Simulation summary

Task: estimate the TPSS result for Sr2Al2Si2PN5 in P1, no. 1 (remark: doubtful: it includes the strain energy of another functional's geometry).
Answer: energy of mixing ΔE_mix (reference states: SrAlSiN3 and SrAlSiP3, both in space group P21) 95.36 meV/atom

Task: estimate the r2SCAN result for LaCu2HgSi in I4mm, no. 107 (remark: without LO-TO splitting).
Answer: highest-frequency Γ mode without LO–TO splitting 311 cm^-1

Q: What does r2SCAN give for Mg2YCo2 in I4/mmm?
A: The lowest zone-center optical phonon frequency (negative if imaginary) is 110.3 cm^-1.

Task: estimate the r2SCAN result for In5GaP6 in P3m1, no. 156.
Answer: atomic volume 24.8 Å3/atom

Q: What does r2SCAN give for SrNa2SiSSe3 in Cm, no. 8?
A: The lowest zone-center optical phonon frequency (negative if imaginary) is 64.87 cm^-1.

Q: What does GFN1-xTB (tight binding) give for WC-type ZrSe in P-6m2, no. 187?
A: The maximum zone-centre vibrational frequency of the computational cell is 161.5 cm^-1.

Task: estimate the LDA result for TiNbSnC in P-3m1, no. 164.
Answer: atomic volume 14.7 Å3/atom

Q: What does optB88-vdW give for BaMnSb in P4/nmm, no. 129 (remark: not the ground state)?
A: The net magnetic moment μ is 1.32 μB per atom.